Computed values

Formula; Space group; Functional; Calculated Eg^dir [eV]
BaAu₂SnSe₄; #23; HSE; 1.46
ferrotapiolite (iron(II) tantalate); -; GGA-PBE; 0.47
K₄Sr₂SnAs₄; #185; HSE; 1.18
Cs₂HgS₂; #139; GGA-PBE; 2.11